Computed values

W3ReSe4Te4 (space group Imm2), As_Se center (next to 3 W), dopant: As, 25% | rVV10 | near-Fermi-level density of states (DOS, window half-width ≈ 0.4 eV): 0.426 states/eV per atom
Ir2CoPt (space group R3m), neutral Co-on-Pt antisite, 36-atom cell, from the pure elements | DFT (r2SCAN) | energy of formation: -0.18 eV